Computed values

1. cubic InP (F-43m), Sn_In–O_P complex, charge state 0: r²SCAN In Bader charge averaged over 3 atoms located 2.7 Å from the center of the defect 1.01 e, P Bader charge averaged over 3 atoms located 3.6 Å from the center of the defect -0.85 e, P Bader charge averaged over 5 atoms located 4.1 Å from the center of the defect -0.83 e, In Bader charge averaged over 5 atoms located 4.5 Å from the center of the defect 0.82 e, P Bader charge averaged over 3 atoms located 4.8 Å from the center of the defect -0.82 e